Simulation summary

Formula	System	Functional	Remark	Polar displacement in the film's middle as a share of the bulk's (along the bulk's direction) [%]	Polar displacement of the cations relative to the anions in the film's middle (in-plane magnitude) [Å]	Polar displacement of the cations relative to the anions in the film's middle (toward the positive face) [Å]
Pca2_1 HfO$_{2}$ (001) slab in vacuum (8 cation layers)	polarized along c, with F⁻ adsorbates on the positive surface and fluorine substituted for oxygen on the negative, each at a coverage of 1 per 26 Å²	r²SCAN+rVV10	not checked against measurements	109	0.004	0.314